Calculated properties

1. diffusion of O_i along the (011) twin interface in NiSi (MnP type): RPBE (remark: not checked against measurements; some host atoms leave their sites in the lowest form) Em along [100] 1.01 eV, Em along [01-1] 1.01 eV, migration barrier along the easiest direction, referenced to bulk 0.50 eV, migration barrier in the easiest direction minus the bulk's, plus the segregation energy 0.07 eV
2. diffusion of the interstitial B along the coincidence interface of NiAl(110) with O-terminated α-quartz SiO2(0001), 15:8 surface unit cells, twist angle 30°, in-plane strain in SiO2 of 2.9% and 0.8%: RPBE (remark: the same calculation in r2SCAN missed its lab check; an idealized interface; a path might leave an antisite behind; some host atoms leave their sites in the lowest form) Em along [001] 1.74 eV, Em along [1-10] 1.74 eV, migration barrier along the easiest direction, referenced to bulk 1.57 eV, migration barrier in the easiest direction minus the bulk's, plus the segregation energy -1.61 eV
3. Pt, vacancy-mediated In diffusion on the Pt sublattice, path: the lowest for long-range travel: RPBE diffusion barrier 1.14 eV
4. Ru2Si (Pnma), interstitial Ru: r2SCAN (remark: this method missed its lab check on diffusion in compounds; its lowest form is Ru on Si's site plus Si interstitial; the path runs obliquely to this direction) c-axis migration barrier 1.03 eV, c-axis diffusion activation energy Q, E_f + Em, stoichiometric composition at 300 °C 4.57 eV, activation energy for c-axis migration, measured from the lowest-lying metastable configuration on the path 0.43 eV
5. fluorite CaF2, vacancy-mediated Sn diffusion on the Ca sublattice, path: the lowest for long-range travel, charge 0: r2SCAN (remark: not checked against measurements) diffusion barrier 1.93 eV
6. W (Pm-3n), vacancy-mediated migration of Pt, on the W sublattice, in a pair with one W vacancy: optB86b-vdW on r²SCAN geometries (remark: not checked against measurements) Em (3D) 3.39 eV, peak energy of the highest impurity–vacancy exchange step, measured from the most strongly bound impurity–vacancy pair 2.81 eV, impurity–vacancy binding energy (positive if attractive) 0.38 eV
7. NbC (Fm-3m), vacancy-mediated migration of K, on the Nb sublattice, in a pair with one Nb vacancy: PBEsol on r²SCAN geometries (remark: not checked against measurements; the ideal crystal is unstable in this method; an upper bound; activation energies built on it missed their lab check) Em (3D) 4.49 eV, peak energy of the highest impurity–vacancy exchange step, measured from the most strongly bound impurity–vacancy pair 3.78 eV
8. Nb4N3 (I4/mmm), Os migration by the vacancy mechanism, on Nb's site, paired with a vacancy of Nb: r2SCAN (remark: not checked against measurements; activation energies built on it missed their lab check) migration barrier within the (001) plane 3.30 eV, upper-bound activation energy for migration in three dimensions 4.06 eV, peak energy of the highest impurity–vacancy exchange step, measured from the most strongly bound impurity–vacancy pair 3.00 eV
9. diffusion of the interstitial F along the Σ5 (310)[001] symmetric tilt grain boundary in CsCl-type NiAl: RPBE (remark: not checked against measurements; a path might leave an antisite behind) Em along [1-30] 1.36 eV, migration barrier along the easiest direction, referenced to bulk 0.37 eV, migration barrier in the easiest direction minus the bulk's, plus the segregation energy -1.67 eV
10. Al3Ni2 (P-3m1), vacancy-mediated migration of Bi, starting from an Bi_Ni–V_Ni pair, whose minimum-energy arrangement puts Bi on the Al sublattice: RPBE on r²SCAN geometries (remark: not checked against measurements; an upper bound; activation energies built on it missed their lab check) migration barrier within the (001) plane 2.92 eV, upper-bound activation energy for migration in three dimensions 3.38 eV, peak energy of the highest impurity–vacancy exchange step, measured from the most strongly bound impurity–vacancy pair 2.71 eV
11. TiSi (Pnma), vacancy-mediated migration of Al, on the Si site, paired with a V_Si, axes b < c < a: optB86b-vdW on r²SCAN geometries (remark: not checked against measurements; activation energies built on it missed their lab check) Em along [100] 2.82 eV, upper-bound activation energy for migration in three dimensions 2.93 eV, peak energy of the highest impurity–vacancy exchange step, measured from the most strongly bound impurity–vacancy pair 2.82 eV
12. Al2Au (Fm-3m), vacancy-mediated migration of Mo, on the Al sublattice, in a pair with one Al vacancy: optB86b-vdW on r²SCAN geometries (remark: not checked against measurements; a moment differs between the k-meshes; activation energies built on it missed their lab check) Em (3D) 2.35 eV
13. Mo3Si (Pm-3n), migration of the Sn interstitial: RPBE on r²SCAN geometries (remark: not checked against measurements) Em (3D) 3.15 eV, solution energy at the highest saddle point, relative to bulk Sn 10.28 eV, E_int − E_min, with E_int for the true interstitial and E_min for the lowest-energy form, on a host site 1.91 eV, direct interstitial hopping barrier (no intermediate substitutional configuration) 1.24 eV
14. AlV2C (P6_3/mmc), vacancy-mediated migration of Re, on the Al sublattice, in a pair with one Al vacancy: r2SCAN (remark: not checked against measurements; activation energies built on it missed their lab check) migration barrier within the (001) plane 1.51 eV, peak energy of the highest impurity–vacancy exchange step, measured from the most strongly bound impurity–vacancy pair 1.51 eV
15. ZnO, migration of the S interstitial, path: the lowest for long-range travel, charge 0: PBEsol (remark: not checked against measurements) diffusion barrier 0.64 eV
16. HfN (Fm-3m), migration of the Sn interstitial: r2SCAN (remark: not checked against measurements) Em (3D) 3.20 eV, solution energy at the highest saddle point, relative to bulk Sn 16.36 eV, E_int − E_min, with E_int for the true interstitial and E_min for the lowest-energy form, on a host site 2.82 eV, direct interstitial hopping barrier (no intermediate substitutional configuration) 0.52 eV